amorphous germanium-selenium-sulfur (42 at.% Ge, 30 at.% Se and 28 at.% S) by r²SCAN+rVV10 (remark: a learned potential made the glass) -> harmonic cV at 500 K 0.384 kJ/(kg K), harmonic cV at 600 K 0.387 kJ/(kg K)
amorphous Co66P24B10 by r2SCAN meta-GGA (remark: a learned potential made the glass) -> harmonic cV at 100 K 0.223 kJ/(kg K), harmonic cV at 150 K 0.325 kJ/(kg K), harmonic cV at 200 K 0.388 kJ/(kg K), harmonic cV at 250 K 0.427 kJ/(kg K), harmonic cV at 300 K 0.452 kJ/(kg K), harmonic cV at 400 K 0.481 kJ/(kg K)
amorphous Zr67B19La14 by r2SCAN meta-GGA (remark: a learned potential made the glass) -> harmonic cV at 100 K 0.193 kJ/(kg K), harmonic cV at 150 K 0.232 kJ/(kg K), harmonic cV at 200 K 0.254 kJ/(kg K), harmonic cV at 250 K 0.268 kJ/(kg K), harmonic cV at 300 K 0.276 kJ/(kg K), harmonic cV at 400 K 0.286 kJ/(kg K)
a-Sn₁₈.₅Ga₁₇.₈O₆₃.₇ by r²SCAN+rVV10 (remark: a learned potential made the glass) -> harmonic cV at 100 K 0.170 kJ/(kg K), harmonic cV at 150 K 0.258 kJ/(kg K), harmonic cV at 200 K 0.326 kJ/(kg K), harmonic cV at 250 K 0.379 kJ/(kg K), harmonic cV at 300 K 0.417 kJ/(kg K), harmonic cV at 400 K 0.468 kJ/(kg K)